Simulation summary

With DFT-LDA, we obtain for NbW3Rh4Ni8 in I4/mmm (remark: doubtful: it includes the strain energy of another functional's geometry) a formation enthalpy of -0.12 eV atom⁻¹.